Simulation summary

formula  system  functional  remark  partial charge of the reacting H atom at the transition state from Bader analysis [e]  partial charge of the reacting Mo atom at the transition state from Bader analysis [e]
a-HfO2 with an OH site density of 6.7 sites/nm²  reaction [C4H9O3P]H* + MoO2Cl2 → [C4H9O3P]MoOCl2(OH)* at a full inhibitor layer of butylphosphonic acid (bound by BuPO3H2 + OH* → PC4H10O3* + H2O; 3.3 per nm²), less one molecule per cell,, 1.19 nm² cell  r²SCAN+rVV10  one patch of a glass that a learned potential made  0.64  2.53